Calculated properties

transition-state theory on r2SCAN+rVV10 (no better than guessing on published processes) run on adsorbate-free TiN(100) paired with non-crystalline SiO2 bearing 4.1 OH per square nanometre, initial uptake of tricarbonyl(cycloheptatriene)molybdenum after the inhibitor butanethiol (100 Pa; a layer with a one-molecule gap in each cell wherever it stays), precursor at 10 Pa (remark: this method missed its lab check on sticking probabilities; first steps on ideal surfaces, not a film's selectivity; one patch of a glass that a learned potential made; the slab has a lower form; this approach missed its lab check on selectivity; uptake on SiO2 may be too low; uptake on TiN(100) is rough) finished: log10 of the uptake rate on TiN(100) over that on SiO2 at 150 °C = -29.2